## wz-GaN, stress-free, lowest unconstrained path found for polarization reversal in 48 formula units
r²SCAN results
remark: not checked against measurements
transition-state energy for polarization switching, relative to the initial polar state: 120.0 meV per formula unit

## pristine MgO(100) after adsorption of 8.5 HF/nm², cell area 1.41 nm²
r²SCAN+rVV10 results
remark: a rebuilt layer, which a real surface needn't reach; from a provisional projection
average ICOHP of the intact Mg–O back bonds before surface modification (lifted surface Mg bonded to 3 added F): -1.41 eV
⟨ICOHP⟩ of intact Mg–O back bonds after modification (lifted surface Mg carrying 3 added F): -1.44 eV

## a-InGaZnO4 (low density, 4.75 g/cc), O atom (bonded to 3 In and 1 Ga; 2.45 Å from the defect) at interstitial H (charge -1; as a hydroxyl; nearest metals Zn at 2.4 Å, In at 2.5 Å, Zn at 2.5 Å, Zn at 2.9 Å and Ga at 3.1 Å)
LAK on r²SCAN geometries results
remark: such values missed their lab check; a learned potential made the glass; metals trap two of the electrons, and in HSE06 such forms are almost never as stable as charge +1
oxygen-17 quadrupolar coupling C_Q: 1.97 MHz

## zinc blende ZnO with Mg on 66.7% of the cation sites, stress-free, one quasi-random Mg32Zn16O48 cell
HSE06 on r²SCAN+rVV10 geometries results
remark: not checked against measurements
VBM position with the wurtzite VBM as zero, anion-aligned: -0.04 eV
CBO with respect to the wurtzite phase (anion-aligned, positive if higher than in wurtzite): -0.14 eV

## monoclinic HfO2(-111) hydroxylated to 2.3 bridged and 2.3 terminal OH groups/nm², surface Hf atom (bonded to 6 O, and to O of the adsorbate; 1.9 Å below the adsorbate-free surface's top heavy atom) beside reacted SOCl2 (split into ClOS (on Hf and O) and Cl (on Hf)), adsorbate coverage of 0.76 per nm²
r²SCAN on r²SCAN+rVV10 geometries results
remark: other products may be lower
ground-state Bader charge of Hf: 2.66 e
final-state partial charge on Hf from Bader analysis, including the charge of the core hole: 2.80 e

## Ta((CH3)3CNH)N adsorbed on N-terminated ε-TaN(10-11)
rev-vdW-DF2 results
net adsorbate charge (Bader partitioning of the electron density): -0.18 e
work function change upon adsorption at one adsorbate per 1.12 nm²: -1.20 eV
highest harmonic vibrational frequency of the adsorbate: 3322 1/cm

## α-aluminum(III) oxide, oxygen vacancy (VO), charge -1, spin 1/2, about C1 symmetry, nucleus: Al with 5 O at 1.89 to 2.04 Å, with the most spin
DD-PBE0 on HSE06 geometries results
remark: this charge is never the stable one
²⁷Al quadrupolar coupling constant: -9.39 MHz
N↑ − N↓ in the atom's Voronoi cell: 0.236 electrons

## orthorhombic Ge5Ru3Y2 (Ibam, orthorhombic), r2SCAN-relaxed structure, c < a < b
PBEsol + Boltzmann transport with a constant relaxation time results
remark: the same calculation in r2SCAN missed its lab check on Hall coefficients for a constant mean free path; the mean Hall coefficient's sign depends on the scattering that is assumed; so anisotropic that a polycrystal's value can lie far from the mean
normal Hall coefficient at 295 K (low field along a, negative for n-type conduction): -5.53 ×10⁻¹⁰ m³/C
ordinary Hall coefficient for B ∥ b and ωcτ ≪ 1 at 295 K (RH < 0 for electrons): 16.1 ×10⁻¹⁰ m³/C
weak-field ordinary Hall constant at 295 K for a c-axis field (positive if hole-like): 11.6 ×10⁻¹⁰ m³/C
directional mean of the ordinary Hall coefficient for ωcτ ≪ 1 at 295 K (RH < 0 for electrons): 7.38 ×10⁻¹⁰ m³/C